DFT results

interface model of monoclinic HfO<sub>2</sub>(001) on a-SiO<sub>2</sub>, O atom (bonded to 2 Si at 1.63 Å with an angle of 135°; 4.0 Å from the defect's centre; 4.5 Å into the amorphous SiO2 from the interface) at interstitial H (charge +1; 6.7 Å into the amorphous SiO2 from the interface) in a stack
functional: HSE06 ΔSCF
remark: atoms' shifts narrowly missed their lab check; one small model of the interface
defect-induced shift in the O 1s binding energy of the same atom: 0.78 eV

bare copper(111), RuO4 adsorbed on a full inhibitor layer of hexafluoroacetylacetone (enol) (bound by Hhfac → C5HO2F6* + ½ H2; 2.7 per nm²), 1.48 nm² cell
functional: r²SCAN+rVV10
remark: not checked against measurements; the inhibitors move aside, over an unknown barrier
non-dissociative adsorption energy (negative if bound): -3.74 eV

the aqueous oxidation of the Si-Ge bond of SiH(SiH3)2-GeH3 (a cluster model of SiGe) by peracetic acid, 3 further explicit waters, etchant at 1 mol/L, one-step oxidation
functional: ωB97M-V/C-PCM//B3LYP-D4
remark: this method missed its lab check
G(reactant complex) − G(separated reactants) at 25 °C: 34.3 kJ/mol
Gibbs energy of the transition state relative to the separated reactants (Si-O forms, Ge-O forms, Si-Ge breaks, O-O breaks and 2 H transfers, 25 °C): 137.3 kJ/mol
product-complex free energy at 25 °C, referenced to the free reactants: -375.8 kJ/mol

the aqueous reaction Si(OH)3(SiH2CH3) + H2O → SiH3(CH3) + Si(OH)4, undissociated molecules at 1 mol/L in pure water, no explicit solvent
functional: r²SCAN-D4/SMD//B3LYP-D4
remark: checked against only a few measurements
Δ<sub>r</sub>G(25 °C): -128.6 kJ/mol

CH<sub>3</sub>NHCH<sub>2</sub>(ads) on Rh(111)
functional: rev-vdW-DF2
remark: this method missed its lab check
formation energy w.r.t. CH<sub>4</sub>(g) + NH<sub>3</sub>(g) + H<sub>2</sub>(g): 0.85 eV

one hydrogen atom incorporated on the titanium sublattice of C54-type TiSi<sub>2</sub> at 1.0 Å below the silicon-terminated (111) face, axes a < b < c, H sits at the side of the vacancy, whose formation is included
functional: rev-vdW-DF2
remark: the clean surface is partly reconstructed
height of the hydrogen atom over the uppermost atoms of the pristine surface: 0.65 Å
H displacement from the ideal lattice site: 2.12 Å
r(H–nearest Si): 1.51 Å
net Bader charge of H: -0.58 e
maximum host-atom displacement: 0.30 Å

bixbyite In<sub>2</sub>O<sub>3</sub>, Hg atom occupying an In lattice site, charge +1, on the In site with 6 O at 2.13 to 2.23 Å, atom: In with 6 O at 2.11 to 2.27 Å, 3.4 Å from the defect
functional: r²SCAN ΔSCF
remark: such values missed their lab check, which had only other elements
In 3d core-level shift relative to the same site in the perfect crystal: 0.45 eV
In 3d BE shift referenced to the mean over In sites in the pristine host: 0.46 eV
initial-state component of the indium 3d XPS chemical shift, referenced to the same crystallographic site in the defect-free host: 0.52 eV
final-state term of the In 3d CLS (referenced to the equivalent site in the defect-free bulk): -0.07 eV

Hf–N bond cleavage in Hf(OH)<sub>3</sub>-NHHf(OH)<sub>3</sub> (a cluster model of an oxidized hafnium nitride surface) by HF in aqueous solution, 3 further explicit waters, etchant at 1 mol/L, a path on which the metal first binds the new group
functional: ωB97M-V/SMD//B3LYP-D4
remark: this method missed its lab check; includes the metal's uptake of water; the metal may hold too few waters; forms with a further bridge, which can be much lower, were left out
G(reactant complex) − G(separated reactants) at 25 °C: -158.5 kJ/mol
activation free energy from the separated reactants to the first transition state (Hf–F bond formation) at 25 °C: -141.3 kJ/mol
Gibbs free energy of the intermediate (bond intact, new non-water ligand on the metal) relative to the separated reactants at 25 °C: -191.6 kJ/mol
product-complex free energy at 25 °C, referenced to the free reactants: -250.7 kJ/mol

CTa (space group Fm-3m), neutral C vacancy, removed C referred to the pure element
functional: r2SCAN
remark: not checked against measurements
defect formation enthalpy ΔH<sub>f</sub>: 0.55 eV

amorphous multicomponent oxide with In, Ga and Zn cations in a mole ratio of 1:1:2, O atom (neighbours Zn at 1.99 Å (which has 5 O), In at 2.15 Å (6 O), In at 2.16 Å (5 O); 3.19 Å from the defect) at an O vacancy holding one H (charge 0; as H on metal; the missing O was bonded to 1 In, 1 Ga and 2 Zn; nearest metals In at 2.0 Å, In at 2.0 Å, Zn at 2.1 Å, Ga at 2.6 Å and Zn at 3.3 Å)
functional: LAK on r²SCAN geometries
remark: a learned potential made the glass; it may ionize in a larger cell; this form is never the stable one in HSE06
s-orbital spin population in the atom's PAW sphere: 0.005 electrons
atomic p spin population (PAW sphere): 0.040 electrons

amorphous Si3N4 with 4.3 NH2 and 4.3 NH per nm², Cl atom (bonded to Hf; one of 4 alike) of intact adsorbed HfCl4, coverage 0.86 per nm²
functional: HSE06 ΔSCF on r²SCAN+rVV10 geometries
remark: not checked against measurements; one small patch, and a learned potential made the glass; the surface is metastable, as it has a lower form
Cl 2p3/2 binding energy shift relative to Cl bonded to Hf in gas-phase HfCl<sub>4</sub>: -3.78 eV

amorphous InGaZnO4 (cooled at 3 K/ps), O atom (neighbours Ga at 1.82 Å (which has 3 O), Zn at 1.96 Å (4 O), In at 2.19 Å (5 O); 1.95 Å from the defect) at an O vacancy (charge +1; the missing O was bonded to 3 Ga; nearest metals Ga at 1.9 Å, Ga at 1.9 Å, Ga at 2.2 Å, Ga at 2.9 Å and Zn at 3.4 Å)
functional: r2SCAN
remark: a learned potential made the glass; this form is never the stable one in HSE06
s-orbital spin population in the atom's PAW sphere: 0.004 electrons
atomic p spin population (PAW sphere): 0.068 electrons

gaseous Sn(SiMe3)Cl3, name: trichloro(trimethylsilyl)tin
functional: B2GP-PLYP-D3(BJ)//ωB97X-D3(BJ)
remark: not checked against measurements
IP_vert: 9.77 eV
first adiabatic ionization energy: 9.06 eV
adiabatic EA: 1.56 eV
VDE (anion): 3.13 eV

4H-SiC (space group P63mc), Cl migration by the interstitial mechanism, path: the lowest for long-range travel within one plane, charge -1
functional: HSE06
remark: a rival form or path lies close; not checked against measurements
activation volume for migration (positive when the barrier increases with pressure): 1.2 Å3
strain derivative of the migration barrier for biaxial strain in the (001) plane (tensile positive): 4 meV/%
lower limit over orientations of the slope of hopping barrier versus tensile strain, uniaxial loading along [100]: -15 meV/%
maximum strain derivative of the migration barrier over orientations, uniaxial stress along [100] (tensile strain positive): 34 meV/%

Pca2₁ ZrO<sub>2</sub> with 6.25% In on cation sites, compensated by vacancies on 1.56% of O sites, (111) film at +2% biaxial strain, one quasi-random Zr30In2O63 cell, single domain, axis 1 the long one and 3 along the polarization as counted from fluorite
functional: r2SCAN
remark: not checked against measurements
piezoelectric charge constant d<sub>33</sub>,f of a clamped film, perpendicular to the film plane: 0.27 pm/V

H interstitial in amorphous In-Ga-O (In:Ga = 1:1), mean over samples
functional: HSE06 + transition-state theory with r²SCAN prefactors
remark: a learned potential made the glass; the activation energy is too high, to judge by measurements
common logarithm of the defect's diffusion coefficient in cm² s⁻¹, charge state +1, 100 °C: -20.2
common logarithm of the defect's diffusion coefficient in cm² s⁻¹, charge state +1, 200 °C: -16.1
common logarithm of the defect's diffusion coefficient in cm² s⁻¹, charge state +1, 300 °C: -13.5
common logarithm of the defect's diffusion coefficient in cm² s⁻¹, charge state +1, 400 °C: -11.6